First-principles data

Compound	System	Method	Remark	Result
dehydrated amorphous SiO2 with strained, exposed Si sites and 1.4 free OH/nm²	C atom (bonded to O and Co; one of 2 alike) of intact adsorbed CoCp(CO)2, coverage 0.69 per nm²	r2SCAN on r2SCAN+rVV10 geometries	one small patch, and a learned potential made the glass; the surface is metastable, as it has a lower form; at best metastable, as a reacted form is lower	ground-state q_Bader(C) 1.04 e
bare monoclinic HfO2(-111)	C atom (bonded to 3 H and Al, and to Hf of the surface) of intact adsorbed AlMe2(OiPr), coverage 0.76 per nm²	r2SCAN on r2SCAN+rVV10 geometries	-	ground-state q_Bader(C) -0.67 e; atoms-in-molecules (AIM) charge on C with the core vacancy present and its charge counted -1.36 e; gain in QTAIM electron population of the adsorbate due to the core hole (exaggerates the charge transfer) 0.15